Simulation summary

Compound & Symmetry & Case & Functional & Result \\
\hline
Ti$_6$Co$_5$Cu & Immm, #71 & Zn at the Co position (site 2 of 3), sublattice concentration 1/10 & DFT (r2SCAN) & lattice constant a 4.268 Å; lattice constant b 6.025 Å; lattice constant c 12.80 Å; mean distance from the doped site to its 8 nearest neighbours 2.651 Å; change in volume per atom 1.357 % \\
MnGaGe & P4/nmm & Sb substituting for Ge, 1 in 8 & DFT (r2SCAN) & lattice constant a 4.069 Å; lattice constant c 5.931 Å; mean distance from the doped site to its 9 nearest neighbours 2.818 Å; change in volume per atom 2.244 % \\
ZrMoS$_2$Te$_2$ & Cm, #8 & Ta at the Zr position, doped with 25% tantalum & r2SCAN+D3(BJ) & lattice constant a 13.22 Å; lattice constant b 3.504 Å; lattice constant c 6.107 Å; mean distance from the doped site to its 3 nearest neighbours 2.439 Å; change in volume per atom -1.284 % \\
orthorhombic CdP$_2$ & - & Ti at the Cd position, sublattice concentration 1/8 & hybrid DFT (HSE06) & lattice constant a 9.923 Å; lattice constant b 5.438 Å; lattice constant c 5.204 Å; mean distance from the doped site to its 4 nearest neighbours 2.561 Å; change in volume per atom -0.283 % \\
Cu2CdSiS4 & Pmn21 & Ta substituting for Cd, 1 in 4 & hybrid DFT (HSE06) & lattice constant a 7.617 Å; lattice constant b 6.511 Å; lattice constant c 6.241 Å; mean distance from the doped site to its 4 nearest neighbours 2.428 Å; change in volume per atom -0.739 % \\
CuGaW2O8 & C2/c & - & DFT (r2SCAN) & lattice constant a 9.216 Å; lattice constant b 11.37 Å; lattice constant c 4.912 Å \\
TiCuAl$_5$ & R3m, #160 & Sn at the Al position (site 4 of 5), sublattice concentration 1/20 & DFT (r2SCAN) & lattice constant a 2.836 Å; lattice constant c 47.66 Å; mean distance from the doped site to its 12 nearest neighbours 2.899 Å; change in volume per atom 2.408 % \\
Mg5Zn3O8 & R-3m & Cd substituting for Zn (site 1 of 2), 16.7% Cd & hybrid DFT (HSE06) & lattice constant a 3.006 Å; lattice constant c 59.22 Å; mean distance from the doped site to its 6 nearest neighbours 2.302 Å; change in volume per atom 2.082 % \\